TaSi$_7$C$_4$Ge$_4$ (P3m1) by DFT-LDA (remark: doubtful: it includes the strain energy of another functional's geometry) -> formation energy 0.18 eV/atom
ScGe2SbTe5 (P3m1) by rev-vdW-DF2 -> formation energy -0.41 eV/atom
WSeS, 2D slab by DFT (PBEsol) (remark: doubtful: it includes the strain energy of another functional's geometry) -> formation energy -0.74 eV/atom
Ba$_3$Fe$_3$Al$_2$ (P6$_3$/mmc) by DFT (PBE) -> formation energy 0.16 eV/atom
La$_2$WO$_6$ (Ccce) by DFT-LDA (remark: doubtful: it includes the strain energy of another functional's geometry) -> formation energy -3.34 eV/atom [lab value: La2WO6 (phase not stated): formation enthalpy -2807 kJ/mol, or -3.233 eV/atom]
Cu$_4$Mg$_4$AsP$_3$ (P-43m) by DFT (PBE) -> formation energy -0.36 eV/atom
Sn$_2$ZrTiO$_6$ (Amm2) by DFT (PBEsol) (remark: doubtful: it includes the strain energy of another functional's geometry) -> formation energy -2.40 eV/atom
TaNb3Sb4 (Cm) by r2SCAN meta-GGA (remark: doubtful: it includes the strain energy of another functional's geometry) -> formation energy -0.17 eV/atom
HfZrTi$_2$O$_8$ (I-4m2) by DFT (PBEsol) -> formation energy -3.28 eV/atom
GaAl$_5$N$_4$As$_2$ (P3m1) by DFT (PBE) -> formation energy -0.58 eV/atom
W$_2$Mo$_2$S$_5$Se$_3$ (P3m1) by SevenNet-l3i5 (machine-learned potential) (remark: doubtful: it includes the strain energy of another functional's geometry) -> formation energy -0.73 eV/atom
Mn$_2$FeSi (Fm-3m) by r2SCAN meta-GGA (remark: not the ground state; doubtful) -> formation energy -0.23 eV/atom
NbTiAlC (P3m1) by DFT (PBEsol) -> formation energy -0.69 eV/atom
Sr$_2$NbSnO$_6$ (P4/mmm) by DFT (PBEsol) -> formation energy -2.56 eV/atom
Ce$_2$ZrO$_6$ (P-3m1) by SevenNet-0 (machine-learned potential) -> formation energy -3.43 eV/atom
Fe$_3$Pt$_2$ (I4/mmm) by PET-OMat-S (machine-learned potential) -> formation energy -0.11 eV/atom